Computed values

Task: estimate the GGA-PBEsol result for Co2Ni2AsP3 (space group Pmm2).
Answer: mass density 6.786 g/cm^3, mean nearest-neighbor separation 2.286 Å, a-axis lattice constant 3.435 Å, unit-cell parameter b 4.863 Å, cell parameter along the c axis 5.904 Å and mean separation ⟨d⟩ between arsenic and its 6 closest neighbors 2.369 Å

Q: What does GGA-PBE give for Rh3Ir (space group Pmm2)?
A: The mass density is 14.65 g/cm^3, the mean nearest-neighbor separation is 2.705 Å, the a-axis lattice constant is 2.730 Å, the unit-cell parameter b is 4.400 Å, the cell parameter along the c axis is 4.727 Å and the mean separation ⟨d⟩ between rhodium and its 12 closest neighbors is 2.718 Å.

Task: estimate the GGA-PBEsol result for Ba3O5Sn (space group I4/mcm, #140).
Answer: mass density 6.284 g/cm^3, mean nearest-neighbor separation 2.283 Å, a-axis lattice constant 7.229 Å, cell parameter along the c axis 12.35 Å and mean separation ⟨d⟩ between tin and its 4 closest neighbors 1.956 Å

Task: estimate the GGA-PBE result for Ag2P2Te5S (space group C2).
Answer: mass density 5.408 g/cm^3, mean nearest-neighbor separation 2.504 Å, a-axis lattice constant 12.06 Å, unit-cell parameter b 7.835 Å, cell parameter along the c axis 7.489 Å and β (conventional cell) 124.7 deg

Q: What does r²SCAN give for AlAs4Ga2In2P (space group Cm, #8)?
A: The mass density is 4.953 g/cm^3, the mean nearest-neighbor separation is 2.465 Å, the a-axis lattice constant is 21.30 Å, the unit-cell parameter b is 4.091 Å, the cell parameter along the c axis is 5.810 Å and the β (conventional cell) is 105.7 deg.

Task: estimate the r²SCAN result for A15 Nb3Sn.
Answer: mass density 8.857 g/cm^3, mean nearest-neighbor separation 2.729 Å, a-axis lattice constant 5.302 Å and mean separation ⟨d⟩ between tin and its 12 closest neighbors 2.964 Å
In experiments on it, the density is 8.91 g/cm³ (x-ray lattice parameters) and a = 5.289 Å (A15, stoichiometric composition).

Task: estimate the GGA-PBE result for In2AlGaO6 (space group R3).
Answer: mass density 6.367 g/cm^3, mean nearest-neighbor separation 1.974 Å, mean separation ⟨d⟩ between aluminum and its 6 closest neighbors 1.965 Å and mean separation ⟨d⟩ between gallium and its 6 closest neighbors 2.050 Å

Task: estimate the GGA-PBEsol result for La2SeO6 (space group C2/c).
Answer: mass density 5.921 g/cm^3, mean nearest-neighbor separation 1.975 Å, a-axis lattice constant 14.46 Å, unit-cell parameter b 4.357 Å, cell parameter along the c axis 8.433 Å and β (conventional cell) 107.2 deg

Task: estimate the GGA-PBEsol result for Pb6TeSe2S3 (space group C2/m).
Answer: mass density 8.080 g/cm^3, mean nearest-neighbor separation 2.973 Å, a-axis lattice constant 7.421 Å, unit-cell parameter b 12.87 Å, cell parameter along the c axis 7.421 Å and β (conventional cell) 109.6 deg

Q: What does GGA-PBEsol give for Co2Ni2Pd3Pt (space group Amm2, #38)?
A: The mass density is 12.25 g/cm^3, the mean nearest-neighbor separation is 2.590 Å, the a-axis lattice constant is 2.653 Å, the unit-cell parameter b is 14.42 Å, the cell parameter along the c axis is 5.310 Å and the mean separation ⟨d⟩ between platinum and its 12 closest neighbors is 2.613 Å.

Q: What does GGA-PBEsol give for Ba4CdO6Sr (space group Pmmm, #47)?
A: The mass density is 6.284 g/cm^3, the mean nearest-neighbor separation is 2.566 Å, the a-axis lattice constant is 3.718 Å, the unit-cell parameter b is 5.344 Å, the cell parameter along the c axis is 11.24 Å and the mean separation ⟨d⟩ between strontium and its 6 closest neighbors is 2.594 Å.

Task: estimate the GGA-PBEsol result for C2Ni6SScTe (space group Pm, #6).
Answer: mass density 6.634 g/cm^3, mean nearest-neighbor separation 1.991 Å, a-axis lattice constant 6.501 Å, unit-cell parameter b 3.579 Å, cell parameter along the c axis 6.628 Å and β (conventional cell) 109.5 deg

Q: What does GGA-PBE give for GeO8TiZr2 (space group Pmmm, #47)?
A: The mass density is 5.104 g/cm^3, the mean nearest-neighbor separation is 1.986 Å, the a-axis lattice constant is 3.112 Å, the unit-cell parameter b is 6.656 Å, the cell parameter along the c axis is 6.768 Å and the mean separation ⟨d⟩ between zirconium and its 6 closest neighbors is 2.098 Å.

Task: estimate the r2SCAN+D3(BJ) result for HfPt2Se2S3Te (space group Cm).
Answer: mass density 7.826 g/cm^3, mean nearest-neighbor separation 2.467 Å, a-axis lattice constant 18.42 Å, unit-cell parameter b 3.663 Å, cell parameter along the c axis 5.988 Å and β (conventional cell) 93.25 deg

Task: estimate the GGA-PBEsol result for Cd4HgTe8Zn3 (space group C2, #5).
Answer: mass density 6.103 g/cm^3, mean nearest-neighbor separation 2.687 Å, a-axis lattice constant 8.977 Å, unit-cell parameter b 12.61 Å, cell parameter along the c axis 8.976 Å and β (conventional cell) 90.01 deg

Q: What does GGA-PBEsol give for AgCu2Se4Ta (space group P-42m, #111)?
A: The mass density is 6.375 g/cm^3, the mean nearest-neighbor separation is 2.444 Å, the a-axis lattice constant is 5.635 Å, the cell parameter along the c axis is 6.004 Å, the mean separation ⟨d⟩ between copper and its 4 closest neighbors is 2.414 Å and the mean separation ⟨d⟩ between silver and its 4 closest neighbors is 2.618 Å.